Simulation summary

Ba2InO3Br [P4/nmm] by r2SCAN meta-GGA → D_calc 6.06 g/cm3, signed distance to the hull of all other phases (positive above) -23 meV/atom, cohesive energy per atom 4.82 eV atom⁻¹
Be4Co3S7 [R3m] by r2SCAN meta-GGA → D_calc 3.27 g/cm3, signed distance to the hull of all other phases (positive above) 36 meV/atom, cohesive energy per atom 4.46 eV atom⁻¹
MnFeO2 [Cc] by r2SCAN meta-GGA → D_calc 4.95 g/cm3, signed distance to the hull of all other phases (positive above) 111 meV/atom, cohesive energy per atom 4.98 eV atom⁻¹
tetragonal BiFeO3 by r2SCAN+U → D_calc 7.83 g/cm3, signed distance to the hull of all other phases (positive above) 19 meV/atom [measured: BiFeO3 (rhombohedral R3c): density 8.33 g/cm³ (powder, X-ray density, XRD Rietveld)]
SrZn(CO3)2 [P-4n2] by r2SCAN meta-GGA → D_calc 3.39 g/cm3, cohesive energy per atom 5.52 eV atom⁻¹
BaAl(BO3)F2 [P-62c] by r2SCAN meta-GGA → D_calc 4.47 g/cm3, signed distance to the hull of all other phases (positive above) -22 meV/atom, cohesive energy per atom 6.21 eV atom⁻¹
Mn2OCl4 [I41/amd] by r2SCAN+U → D_calc 2.93 g/cm3, signed distance to the hull of all other phases (positive above) 239 meV/atom, electronic density of states at the Fermi level N(EF) 0.18 per eV per atom
MnNiZn [P-4m2] by r2SCAN meta-GGA → D_calc 7.83 g/cm3, signed distance to the hull of all other phases (positive above) 34 meV/atom, cohesive energy per atom 3.32 eV atom⁻¹, electronic density of states at the Fermi level N(EF) 0.29 per eV per atom
SrGeO4H2 [I-42d] by r2SCAN meta-GGA → D_calc 4.16 g/cm3, signed distance to the hull of all other phases (positive above) 7 meV/atom, cohesive energy per atom 4.68 eV atom⁻¹
gamma-NaFeO2 by r2SCAN+U → D_calc 3.31 g/cm3, signed distance to the hull of all other phases (positive above) 10 meV/atom [measured: NaFeO2 (phase not stated): density 4.05 g/cm³]
FeSi-type MnSi by r2SCAN meta-GGA → D_calc 5.83 g/cm3, signed distance to the hull of all other phases (positive above) -16 meV/atom, cohesive energy per atom 4.28 eV atom⁻¹, electronic density of states at the Fermi level N(EF) 0.25 per eV per atom [measured: density 5.9 g/cm³ (288 K)]
NdZnPO [R-3m] by r2SCAN meta-GGA → D_calc 5.99 g/cm3, signed distance to the hull of all other phases (positive above) -94 meV/atom
HfRh [Pm-3m] by DFT (PBEsol) → D_calc 13.84 g/cm3, electronic density of states at the Fermi level N(EF) 0.91 per eV per atom
LiNbO3-type FeScO3 by r2SCAN+U → D_calc 4.54 g/cm3, signed distance to the hull of all other phases (positive above) 31 meV/atom
ZnTh(BO3)2 [P-4n2] by DFT-LDA → D_calc 5.72 g/cm3
BaSrAlF7 [P4/nmm] by r2SCAN meta-GGA → D_calc 4.48 g/cm3, signed distance to the hull of all other phases (positive above) 54 meV/atom, cohesive energy per atom 5.43 eV atom⁻¹
Mn4Ru2TlTe2 [P4/nmm] by r2SCAN meta-GGA → D_calc 7.76 g/cm3, cohesive energy per atom 3.83 eV atom⁻¹, electronic density of states at the Fermi level N(EF) 0.65 per eV per atom
CsMnCl4 [P4/mmm] by r2SCAN+U+rVV10 → D_calc 3.09 g/cm3, signed distance to the hull of all other phases (positive above) 94 meV/atom, electronic density of states at the Fermi level N(EF) 0.10 per eV per atom
BaSrAlO2(BO3) [P4bm] by r2SCAN meta-GGA → D_calc 5.06 g/cm3, signed distance to the hull of all other phases (positive above) 130 meV/atom, cohesive energy per atom 6.13 eV atom⁻¹
ZrCuSiAs-type LaMnAsO [P4/nmm] by r2SCAN+rVV10 → D_calc 6.25 g/cm3, signed distance to the hull of all other phases (positive above) -186 meV/atom, cohesive energy per atom 5.62 eV atom⁻¹
antifluorite Li2Te [Fm-3m] by r2SCAN meta-GGA → D_calc 3.40 g/cm3, signed distance to the hull of all other phases (positive above) -254 meV/atom, cohesive energy per atom 3.00 eV atom⁻¹ [measured: density 3.39 g/cm³ (fluorite, X-ray), cohesive energy 2.97 eV per atom (heats of formation)]
rhombohedral LaFeO3 [R-3c] by r2SCAN meta-GGA → D_calc 6.67 g/cm3, signed distance to the hull of all other phases (positive above) 6 meV/atom, cohesive energy per atom 6.21 eV atom⁻¹ [measured: LaFeO3 (orthorhombic, Pnma): density 6.63 g/cm³]
Lu3Zn2P3O2 [P3m1] by r2SCAN meta-GGA → D_calc 7.64 g/cm3, signed distance to the hull of all other phases (positive above) 28 meV/atom, cohesive energy per atom 5.11 eV atom⁻¹
K6CrMoO7F4 [P3m1] by r2SCAN meta-GGA → D_calc 2.84 g/cm3, signed distance to the hull of all other phases (positive above) 26 meV/atom, cohesive energy per atom 4.46 eV atom⁻¹
orthorhombic perovskite SrHfO3 [Pnma] by r2SCAN meta-GGA → D_calc 7.64 g/cm3, signed distance to the hull of all other phases (positive above) -49 meV/atom, cohesive energy per atom 6.99 eV atom⁻¹ [measured: density 7.6 g/cm³ (orthorhombic perovskite)]
KCuCoS2 [I-4m2] by r2SCAN meta-GGA → D_calc 3.83 g/cm3, signed distance to the hull of all other phases (positive above) -6 meV/atom, cohesive energy per atom 3.82 eV atom⁻¹
MnTi2Cl6 [C2/c] by r2SCAN+U → D_calc 2.76 g/cm3, signed distance to the hull of all other phases (positive above) 63 meV/atom
BaCaSiO4 [I-4] by r2SCAN meta-GGA → D_calc 3.81 g/cm3, signed distance to the hull of all other phases (positive above) 227 meV/atom, cohesive energy per atom 5.95 eV atom⁻¹
Co5Si2 [C2/m] by r2SCAN meta-GGA → D_calc 7.80 g/cm3, signed distance to the hull of all other phases (positive above) 24 meV/atom, cohesive energy per atom 4.96 eV atom⁻¹, electronic density of states at the Fermi level N(EF) 0.46 per eV per atom
full-Heusler Co2FeAl by r2SCAN meta-GGA → D_calc 7.36 g/cm3, signed distance to the hull of all other phases (positive above) -8 meV/atom, cohesive energy per atom 4.82 eV atom⁻¹, electronic density of states at the Fermi level N(EF) 0.23 per eV per atom
YMnAsO [I4mm] by r2SCAN+rVV10 → D_calc 5.41 g/cm3, signed distance to the hull of all other phases (positive above) 53 meV/atom, cohesive energy per atom 5.56 eV atom⁻¹, electronic density of states at the Fermi level N(EF) 0.12 per eV per atom
cubic LaAlO3 [Pm-3m] by r2SCAN meta-GGA → D_calc 6.54 g/cm3, signed distance to the hull of all other phases (positive above) -67 meV/atom, cohesive energy per atom 6.82 eV atom⁻¹ [measured: LaAlO3 (pseudocubic perovskite, R-3c): density 6.51 g/cm³ (single crystal, 298 K)]